DFT results

S_O near the a-HfO2/monolayer MoS2 interface, z = 1.4 Å into a-HfO2 (z = 0 at interface 2), bonding neighbors: 3 Hf by TASK (remark: one site in one model; the glass itself may hold the carrier; includes a wider rearrangement of the stack; its depth differs with its charge; the same calculation in HSE06 missed its lab check) => ε(+4/+2) − E_VBM (monolayer MoS2) 0.70 eV
terminal O atom attached to only one Si near the a-SiO2/monolayer MoS2 heterointerface, within non-crystalline SiO2, 0.7 Å from interface no. 2 by HSE06+D3(BJ) (remark: one site in one model; a metastable level; includes a wider rearrangement of the stack; the defect moves or rebonds away from this site; this method missed its lab check) => ε(+1/0) − E_VBM (monolayer MoS2) 1.21 eV, ε(0/-1) − E_VBM (monolayer MoS2) 0.60 eV
interstitial H defect in the near-interface region of an amorphous Al2O3/monolayer MoS2 stack, on the a-Al2O3 side, 5.7 Å from interface 2, bonds: 1 O at charge +1, 2 Al at charge -1 by r²SCAN+rVV10 (remark: one site in one model; a metastable level in HSE06; the same calculation in HSE06 missed its lab check) => ε(0/-1) − E_VBM (monolayer MoS2) 0.14 eV